DFT results

With vdW-DF3-opt1, we obtain for the (001) MnP-type RhSb surface (15.8 Å thick layer) an electronic density of states near the Fermi level (within about 0.2 eV) of 0.430 states/eV per atom.

Calculations on TiTa2W2Mo4 (space group C2/m) with vdW-DF3-opt2 (remark: doubtful: it includes the strain energy of another functional's geometry) yield an E_form of -0.1 eV/atom.

Calculations on L12 NbCo3 (space group Pm-3m) with r²SCAN yield a V/N of 12 Å3/atom.

Calculations on Si at the Al position (Si_Al) (site 1 of 3) in PtCuAl6 (space group Pmmm) (1 out of 24) with r²SCAN yield a unit cell dimension a of 2.762 Å, a b-axis length of 5.651 Å, a cell length c of 7.621 Å, a mean dopant–neighbour distance over the 12 closest atoms of 2.821 Å and a volume change per atom of -0.609 %.